Computed values

Calculations on the reaction [C7H5O2]* + Ru(tmm)(CO)3 → [C7H5O2]Ru(tmm)(CO)2* + CO (Ru(tmm)(CO)3 = tricarbonyl(trimethylenemethane)ruthenium) at a full inhibitor layer of benzoic acid (bound by PhCOOH + NH2* → C7H5O2* + NH3; 4.3 per nm²) on a-Si₃N₄ with an areal density of 4.3 per nm² for NH₂ and 4.3 per nm² for NH (1.16 nm² cell, gas at 10 Pa) with transition-state theory on ωB97M-V//r2SCAN+rVV10 (remark: not checked against measurements; from a constrained structure, not a true saddle; its edge-sharing tetrahedra may be unusually reactive; one patch of a glass that a learned potential made; the final products' energy is unknown; the slab has a lower form; with estimated vibrations) yield a log10 of the net rate per site in s⁻¹ at 150 °C, for this reaction in the absence of competing ones of -58.6, a log10 of the net rate per site in s⁻¹ at 250 °C, for this reaction in the absence of competing ones of -47.4 and a log10 of the net rate per site in s⁻¹ at 350 °C, for this reaction in the absence of competing ones of -39.8.
Calculations on the reaction O-H* + Ru(PhEt)(Et-chd) → O-Ru(PhEt)(Et-chd·H)* (Ru(PhEt)(Et-chd) = (1-ethyl-1,4-cyclohexadiene)(ethylbenzene)ruthenium) at a full inhibitor layer of trimethoxy(propyl)silane (bound by Si(nPr)(OMe)3 + H* → SiC5H13O2* + CH4O; 2.8 per nm²) on amorphous SiO2 with 4.1 OH per nm² (1.45 nm² cell, gas at 10 Pa) with transition-state theory on rev-vdW-DF2//r2SCAN+rVV10 (remark: not checked against measurements; a structure isn't fully relaxed; crowded by its periodic images; from a constrained structure, not a true saddle; one patch of a glass that a learned potential made; the final products' energy is unknown; the slab has a lower form; with estimated vibrations) yield a log10 of the net rate per site in s⁻¹ at 150 °C, for this reaction in the absence of competing ones of -73.5, a log10 of the net rate per site in s⁻¹ at 250 °C, for this reaction in the absence of competing ones of -59.9 and a log10 of the net rate per site in s⁻¹ at 350 °C, for this reaction in the absence of competing ones of -50.6.
Calculations on the reaction Ru(EtCp)2 → C14H17Ru* + H* (by C-H scission; Ru(EtCp)2 = bis(ethylcyclopentadienyl)ruthenium) at a full inhibitor layer of butanal (bound by butanal → C4H7O* + ½ H2; 5.9 per nm²) on bare Mo(110) (1.54 nm² cell, gas at 10 Pa) with transition-state theory on optB88-vdW//r2SCAN+rVV10 (remark: not checked against measurements; a higher saddle may lie on the way; assumes that the H is carried off; the inhibitors move aside, over an unknown barrier; with estimated vibrations) yield a log10 of the net rate per site in s⁻¹ at 150 °C, for this reaction in the absence of competing ones of -27.4, a log10 of the net rate per site in s⁻¹ at 250 °C, for this reaction in the absence of competing ones of -22.5 and a log10 of the net rate per site in s⁻¹ at 350 °C, for this reaction in the absence of competing ones of -19.1.
Calculations on the reaction RuO4 → RuO3* + O* at a full inhibitor layer of 3-hexyne (bound by hexyne → C6H9* + ½ H2; 2.7 per nm²) on pristine Cu(111) (1.48 nm² cell, gas at 10 Pa) with transition-state theory on optB88-vdW//r2SCAN+rVV10 (remark: not checked against measurements; the inhibitors move aside, over an unknown barrier; the product can fall back, so it assumes a further step that takes 1 s; with estimated vibrations) yield a log10 of the net rate per site in s⁻¹ at 150 °C, for this reaction in the absence of competing ones of -4.5, a log10 of the net rate per site in s⁻¹ at 250 °C, for this reaction in the absence of competing ones of -3.5 and a log10 of the net rate per site in s⁻¹ at 350 °C, for this reaction in the absence of competing ones of -2.8.
Calculations on the reaction Mo(NtBu)2(NMe2)2 → Mo(NtBu)2(NMe2)* + NMe2* (Mo(NtBu)2(NMe2)2 = bis(tert-butylimido)bis(dimethylamido)molybdenum) on amorphous MoO₃ with 4.1 × 10¹⁴ OH/cm² (model of Mo native oxide) (1.46 nm² cell, gas at 10 Pa) with transition-state theory on r2SCAN+rVV10 (remark: this method missed its lab check on sticking probabilities; an electron probably moves on adsorption; from a constrained structure, not a true saddle; one patch of a glass that a learned potential made; the adsorbed molecule is an ion; the product can fall back, so it assumes a further step that takes 1 s; with estimated vibrations) yield a log10 of the net rate per site in s⁻¹ at 150 °C, for this reaction in the absence of competing ones of -2.1, a log10 of the net rate per site in s⁻¹ at 250 °C, for this reaction in the absence of competing ones of -3.4, a log10 of the net rate per site in s⁻¹ at 350 °C, for this reaction in the absence of competing ones of -6.0 and a log10 of the net rate per site in s⁻¹ at 450 °C, for this reaction in the absence of competing ones of -7.8.
Calculations on the reaction O-H* + Hf(NO3)4 → O-Hf(NO3)3* + HNO3 on O-covered TiN(111) (1 ML O in the sites the next N layer would occupy), 1/3 of the O carrying H (0.93 nm² cell, gas at 10 Pa) with transition-state theory on r2SCAN+rVV10 (remark: this method missed its lab check on sticking probabilities; a lower path may exist; includes a rearrangement of the surface) yield a log10 of the net rate per site in s⁻¹ at 150 °C, for this reaction in the absence of competing ones of -1.8, a log10 of the net rate per site in s⁻¹ at 250 °C, for this reaction in the absence of competing ones of 1.1, a log10 of the net rate per site in s⁻¹ at 350 °C, for this reaction in the absence of competing ones of 2.1 and a log10 of the net rate per site in s⁻¹ at 450 °C, for this reaction in the absence of competing ones of 1.5.
Calculations on the reaction O-H* + Ru(tmm)(CO)3 → O-Ru(CO)3(tmm·H)* (Ru(tmm)(CO)3 = tricarbonyl(trimethylenemethane)ruthenium) on non-crystalline Al₂O₃ with 7.2 surface OH groups per square nanometer (1.11 nm² cell, gas at 10 Pa) with transition-state theory on r2SCAN+rVV10 (remark: this method missed its lab check on sticking probabilities; a lower path may exist; one patch of a glass that a learned potential made; the product can fall back, so it assumes a further step that takes 1 s; the slab has a lower form; with estimated vibrations) yield a log10 of the net rate per site in s⁻¹ at 150 °C, for this reaction in the absence of competing ones of -10.1, a log10 of the net rate per site in s⁻¹ at 250 °C, for this reaction in the absence of competing ones of -10.8, a log10 of the net rate per site in s⁻¹ at 350 °C, for this reaction in the absence of competing ones of -11.4 and a log10 of the net rate per site in s⁻¹ at 450 °C, for this reaction in the absence of competing ones of -11.7.
Calculations on the reaction Ru(EtCp)* + H2 → RuH(EtCp)* + H* (with that H on an atom that held the fragment) on a-Ta₂O₅ (4.7 OH/nm²) after the reaction O-H* + Ru(EtCp)2 → O-Ru(EtCp)* + EtCpH (1.27 nm² cell, gas at 10 Pa) with transition-state theory on ωB97M-V//r2SCAN+rVV10 (remark: not checked against measurements; one patch of a glass that a learned potential made; the adsorbed molecule has a nearly broken bond; the product can fall back, so it assumes a further step that takes 1 s; the slab has a lower form) yield a log10 of the net rate per site in s⁻¹ at 150 °C, for this reaction in the absence of competing ones of -14.8, a log10 of the net rate per site in s⁻¹ at 250 °C, for this reaction in the absence of competing ones of -14.0, a log10 of the net rate per site in s⁻¹ at 350 °C, for this reaction in the absence of competing ones of -13.5 and a log10 of the net rate per site in s⁻¹ at 450 °C, for this reaction in the absence of competing ones of -13.1.
Calculations on the reaction Ta(NMe2)5 → Ta(NMe2)4* + NMe2* (Ta(NMe2)5 = pentakis(dimethylamido)tantalum) at a full inhibitor layer of (dimethylamino)trimethylsilane (bound by SiMe3(NMe2) → SiC5H14N* + ½ H2; 2.0 per nm²) on bare W(110) (1.48 nm² cell, gas at 10 Pa) with transition-state theory on rev-vdW-DF2//r2SCAN+rVV10 (remark: not checked against measurements; a product has no bond to the surface, and might desorb; the inhibitors move aside, over an unknown barrier; with estimated vibrations) yield a log10 of the net rate per site in s⁻¹ at 150 °C, for this reaction in the absence of competing ones of -34.4, a log10 of the net rate per site in s⁻¹ at 250 °C, for this reaction in the absence of competing ones of -29.1 and a log10 of the net rate per site in s⁻¹ at 350 °C, for this reaction in the absence of competing ones of -25.4.
Calculations on the reaction [C2H3O2]* + Hf(NMe2)4 → NMe2* + [C2H3O2]Hf(NMe2)3* (Hf(NMe2)4 = tetrakis(dimethylamido)hafnium) at a full inhibitor layer of acetic acid (bound by AcOH → C2H3O2* + H*; 3.2 per nm²) on bare C54-TiSi2(001) (1.57 nm² cell, gas at 10 Pa) with transition-state theory on optB88-vdW//r2SCAN+rVV10 (remark: not checked against measurements; from a constrained structure, not a true saddle; the product can fall back, so it assumes a further step that takes 1 s; the slab has a lower form; with estimated vibrations) yield a log10 of the net rate per site in s⁻¹ at 150 °C, for this reaction in the absence of competing ones of -14.6, a log10 of the net rate per site in s⁻¹ at 250 °C, for this reaction in the absence of competing ones of -15.7 and a log10 of the net rate per site in s⁻¹ at 350 °C, for this reaction in the absence of competing ones of -16.4.
With transition-state theory on optB88-vdW//r2SCAN+rVV10, we obtain for the reaction O-[C4H12NSi]* + HfCp2Cl2 → O-Hf(C5H5)2Cl* + [C4H12NSi]Cl (HfCp2Cl2 = dichlorobis(cyclopentadienyl)hafnium) at a full inhibitor layer of bis(dimethylamino)dimethylsilane (bound by SiMe2(NMe2)2 + H* → SiC4H12N* + C2H7N; 1.7 per nm²), less one molecule per cell, on non-crystalline HfO₂ with 6.7 surface OH groups per square nanometer (1.19 nm² cell, gas at 10 Pa) (remark: not checked against measurements; an unconfirmed saddle; one patch of a glass that a learned potential made; with estimated vibrations) a log10 of the net rate per site in s⁻¹ at 150 °C, for this reaction in the absence of competing ones of -16.8, a log10 of the net rate per site in s⁻¹ at 250 °C, for this reaction in the absence of competing ones of -11.2 and a log10 of the net rate per site in s⁻¹ at 350 °C, for this reaction in the absence of competing ones of -9.0.
With transition-state theory on r2SCAN+rVV10, we obtain for the reaction HfCp(NMe2)3 → Hf(C5H5)(NMe2)2* + NMe2* (HfCp(NMe2)3 = (cyclopentadienyl)tris(dimethylamido)hafnium) at a full inhibitor layer of methanesulfonic acid (bound by MeSO3H → CH3SO3* + ½ H2; 5.7 per nm²) on pristine Ru(0001) (1.57 nm² cell, gas at 10 Pa) (remark: not checked against measurements; a structure isn't fully relaxed; an inhibitor lifts off the surface, over an unknown barrier; from a constrained structure, not a true saddle; includes a rearrangement of the surface; the final products' energy is unknown; the inhibitors move aside, over an unknown barrier; with estimated vibrations) a log10 of the net rate per site in s⁻¹ at 150 °C, for this reaction in the absence of competing ones of -53.4, a log10 of the net rate per site in s⁻¹ at 250 °C, for this reaction in the absence of competing ones of -44.6 and a log10 of the net rate per site in s⁻¹ at 350 °C, for this reaction in the absence of competing ones of -38.5.